Calculated properties

La₂MgNi₂ in P4/mbm by r2SCAN meta-GGA → calculated density 6.15 g cm⁻³, energy above the convex hull of competing phases -6 meV atom⁻¹, atomisation energy per atom 4.02 eV per atom, electronic density of states at the Fermi level N(EF) 0.71 per eV per atom
Ta₂Co in I4/mcm by r2SCAN+rVV10 → calculated density 15.36 g cm⁻³, energy above the convex hull of competing phases -47 meV atom⁻¹, atomisation energy per atom 7.41 eV per atom, electronic density of states at the Fermi level N(EF) 0.78 per eV per atom